Computed values

- GaCoNiV [F-43m]: r²SCAN net magnetic moment μ 0.73 μ_B/atom
- TiMo3Te8 [C2/m], lattice parameters set to Zr3TiTe8 values: rev-vdW-DF2 net magnetic moment μ 0.10 μ_B/atom
- MnZn [P4/mmm], spins up-up-down: LDA net magnetic moment μ 0.38 μ_B/atom
- Co3Fe [Pmmn], P = 2.5 GPa: GGA-PBEsol net magnetic moment μ 0.97 μ_B/atom